First-principles data

HSE gives yttrium zirconium arsenide (YZrAs2) (#166) (at the lattice parameters of YZrP2) a lowest optical phonon at the zone centre (negative if imaginary) of 165.1 cm⁻¹. DFT-LDA predicts that TaCuZn2 (P4/mmm) has a volume of 13.4 Å³ per atom. GGA-PBEsol predicts that TaVCu6Zn4 (I4/mmm) (at 20 GPa) has a volume of 11.4 Å³ per atom. r²SCAN predicts that scandium yttrium aluminum nitride (ScYAl2N4) (#10) (remark: without LO-TO splitting) has a highest zone-center phonon of 697 cm⁻¹. r²SCAN predicts that BaHBrCl (#6) (ε_biax = +1% in the (001) plane, all other strains zero) has a calculated band gap of 5.57 eV. r²SCAN predicts that Sc3Hf2AlRh6 (Immm) (-1.2% biaxial strain in the (010) plane) (remark: without LO-TO splitting) has a highest zone-center phonon of 277 cm⁻¹. EAM (force field) predicts that CoPt2Ni intermetallic (#12) has a highest zone-centre vibration of the computed cell of 253.2 cm⁻¹. GGA-PBEsol gives AgAu5Cd2 intermetallic (#139) a bulk modulus of 141 GPa. HSE predicts that Al5AsSb4 (R3m) (at 0.5 GPa) has a calculated band gap of 1.09 eV. SevenNet-l3i5 (machine-learned potential) gives ZrPdAg2 intermetallic (#139) a shear modulus (Hill average) of 34.41 GPa, a Young's modulus (Hill average) of 94.26 GPa, an elastic constant C11 of 153.4 GPa, an elastic constant C12 of 123.5 GPa, an elastic constant C13 of 97.12 GPa and an elastic constant C33 of 148.6 GPa. Stillinger-Weber (force field) predicts that CdHgSeTe (Pm) has a volume of 30.8 Å³ per atom. GGA-PBEsol predicts that Ba2Au intermetallic (#164) (+4.5% shear, axes [11-20] and [0001]) has a lowest optical phonon at the zone centre (negative if imaginary) of 60.40 cm⁻¹. r²SCAN gives VZn4PN6 (#8) a volume of 11.0 Å³ per atom. MACE-MPA-0 (machine-learned potential) predicts that SnMg2GeAs4 (#82) has a volume of 27.0 Å³ per atom. optB88-vdW+SOC gives CoPd5 intermetallic (#189) a magnetic moment of 0.63 μB per atom. HSE predicts that Ti2PdTe3Se3 (R3) (remark: doubtful: it includes the strain energy of another functional's geometry) has a formation energy of -0.82 eV per atom.